DFT results

r2SCAN predicts that a Zn atom (bonded to 4 O; to 5 O without the defect; 2.55 Å from the defect) at interstitial H (charge -1; as a hydroxyl; nearest metals Zn at 2.5 Å, In at 2.7 Å, In at 2.9 Å, In at 2.9 Å and In at 3.1 Å) in amorphous In-Zn oxide (In:Zn = 5:1) (remark: such values missed their lab check; a learned potential made the glass; it may ionize in a larger cell; metals trap two of the electrons, and in HSE06 such forms are almost never as stable as charge +1; includes a lasting rearrangement of the glass) has a ⁶⁷Zn NMR quadrupolar coupling parameter C_Q of -21.6 MHz and an asymmetry η_Q of the quadrupole coupling tensor of 0.42.
HSE06 predicts that Cr_Al in wurtzite AlN (charge -2, spin 5/2, about C3v symmetry) has a total aluminum spin population of 0.36 electrons, a total chromium spin population of 4.22 electrons and a total nitrogen spin population of 0.42 electrons.
r2SCAN + T-matrix and Boltzmann transport predicts that Ti on C's site in 3C-SiC [F-43m] (charge +1, 1 unpaired electron, Ti relaxed off the site, like an interstitial beside a vacancy, no free-carrier scattering, 1e20 defects/cm³, 300 K, relaxation-time approximation) (remark: this method missed its lab check on dopants that give free carriers; the defect's scattering is probably a little low; leaves out scattering by the defect's spin or reorientation; may not be converged in the phonon mesh) has a frequency below which phonons carry 50% of the heat of 1.9 THz and a phonon MFP at 50% thermal conductivity accumulation of 4400 nm.
r2SCAN+rVV10 predicts that initially bare a-Al2O3 with 0.9 HBr adsorbed per nm² (1.11 nm² cell) (remark: a rebuilt layer, which a real surface needn't reach; one patch of a glass that a learned potential made) has a valence band edge of the top half of the slab, referenced to the vacuum level of -7.15 eV and a conduction band minimum of the slab's upper half relative to vacuum of -3.10 eV.
HSE06 on r2SCAN geometries gives an H atom (neighbours Zn at 1.65 Å (which has 3 O), Zn at 1.67 Å (3 O); nearest O at 2.69 and 2.85 Å) at an O vacancy holding two H (charge +2; as one H on metal and a hydroxyl; the missing O was bonded to 1 Ga and 3 Zn; nearest metals Zn at 1.9 Å, Zn at 2.0 Å, Zn at 2.3 Å, Ga at 3.1 Å and Zn at 3.4 Å) in amorphous phase of In-Ga-Zn-O with 2:1:3 cation stoichiometry (remark: such values missed their lab check, which had only other elements; a learned potential made the glass) a ²H C_Q of 0.059 MHz and an asymmetry η_Q of the quadrupole coupling tensor of 0.63.
r2SCAN+rVV10 predicts that the reaction H2O(g) + Cl* → OH* + HCl(g) (exchange with a surface group; the molecule's H atom bonds to the surface group's Cl atom, and the rest of the molecule stays on the surface) at a surface Ga atom on GaN(11-20) slab, otherwise clean (a neighbouring N bears H, 1.14 nm² cell) (remark: not checked against measurements; no saddle was found; the barrier may be largely the molecule's release from another site) has an energy barrier relative to the adsorbed reactants of 2.35 eV.
PW6B95-D3(BJ)//ωB97X-D3(BJ) gives the homogeneous gas-phase silylation step VCl4 + Si2Cl6 → V(SiCl3)Cl3 + SiCl4 (remark: not checked against measurements) an enthalpy of reaction at 298 K of 13.8 kJ/mol.
PBEsol gives beryllium- and germanium-codoped wurtzite GaN, with 4.17% and 4.17% of cation sites occupied, respectively (stress-free, one quasi-random Ga44Be2Ge2N48 cell) (remark: the same calculation in r2SCAN+rVV10 missed its lab check) a high-frequency dielectric constant perpendicular to the c axis of 5.82 and an extraordinary component of the high-frequency dielectric tensor, E ∥ c of 6.01.
LC-ωPBE-D3(BJ)/SMD//B3LYP-D4 predicts that Si-N bond breaking by acid hydrolysis (H3O⁺ in water, Si3N4 cluster model SiF3-NHSiH3) (no further explicit waters, etchant at 1 mol/L, associative path) (remark: this method missed its lab check; the change with temperature is unreliable; with so few waters the barrier may be far off; ωB97M-V's Si-N barriers are far below those from measured etch rates) has a log₁₀(k_TST/s⁻¹) per bond (80 °C, [etchant] = 1 M) of -1.5 and a log₁₀(k_TST/s⁻¹) per bond (160 °C, [etchant] = 1 M) of 1.3.
r2SCAN+rVV10 predicts that hexafluorobutadiene adsorbed on hydroxylated wurtzite ZnO(0001), with 5.6 bridging OH per nm² (coverage 0.92 per nm², intact) (remark: the slab has an unscreened polarization field; a bond of the surface opens) has an adsorbate charge state from Bader charge analysis (net charge, electron gain negative) of -0.16 e and a vacuum-level change caused by the adsorbate of 1.79 eV.
HSE06 gives extra O atom at an interstitial site near the amorphous HfO2/amorphous In3GaZn2O8 interface (4.3 Å into the amorphous In3GaZn2O8 from interface 2, bonded to 1 In + 2 O at charge +2, bonded to 3 In + 1 Zn at charge -2) (remark: one site in one model; this method missed its lab check) an isotropic 17O hyperfine parameter at the most spin-polarized atom in charge state -1 of -35.2 MHz.
PBEsol predicts that tetragonal (P42/nmc) HfO2 with La on 6.25% of the cation sites, compensating vacancies on 1.56% of the O sites and uncompensated vacancies on 1.56% of the O sites (stress-free, one quasi-random Hf30La2O62 cell) (remark: the same calculation in r2SCAN+rVV10 missed its lab check; the tetragonal cell is distorted, and is tetragonal only on average) has an energy referenced to the polar Pca21 structure of 26.1 meV per formula unit.
LAK on r2SCAN geometries gives an O atom (bonded to 1 Ga and 2 Zn; 2.89 Å from the defect) at interstitial H (charge -1; as H on metal; nearest metals Zn at 1.6 Å, Zn at 1.6 Å, Ga at 2.7 Å, Ga at 3.0 Å and Ga at 3.4 Å) in a-GaZnO (Ga:Zn = 1:1) (remark: such values missed their lab check; a learned potential made the glass; usually not the lowest form at this charge; includes a lasting rearrangement of the glass) a ¹⁷O quadrupolar coupling constant C_Q of 4.66 MHz.
rev-vdW-DF2 predicts that the reaction IrCl(CO)3* → IrCl(CO)2* + CO* on Si-terminated IrSi(011) (axes b < a < c) precovered with 7.6 CH3 per nm² (1.57 nm² cell) (remark: this method missed its lab check on clean surfaces' barriers; the layer rearranges into a higher form than its reference, and a lower one may exist; any barrier to entering the layer is left out) has a transition-state energy relative to the gas-phase reactant of 0.24 eV.
rev-vdW-DF2 predicts that the band of the twist of CH2 bonded to C and two Mo (mixed with the twist of CH2 bonded to C and three Mo; rock of CH2 bonded to C and two Mo; one mode per cell) at the reacting site after the step Et* → CH2=CH2* + H* (earlier: Et is adsorbed alone) on bare Mo(110) (1.1 nm² cell) (remark: such values missed their lab check in r2SCAN+rVV10; the product may have lower forms) has a harmonic vibrational frequency of 1090 cm⁻¹.
rev-vdW-DF2//r2SCAN+rVV10 predicts that atomic N adsorbed on bare Ge(111), with adatoms and rest atoms (2×2) (coverage 0.60 per nm²) (remark: the same calculation in r2SCAN+rVV10 missed its lab check; a bond of the surface opens) has an adsorption energy E_ads (negative = exothermic) of -3.92 eV and an adsorption energy E_ads, with ½ E(N2) as the adsorbate reference of 1.24 eV.